[DFT (r2SCAN)] Pt5Rh6Co [#71]: states at the Fermi level per eV per atom of its element (Co 3d) = 0.71, states at the Fermi level per eV per atom of its element (Rh 4d) = 1.39, states at the Fermi level per eV per atom of its element (Pt 5d) = 0.92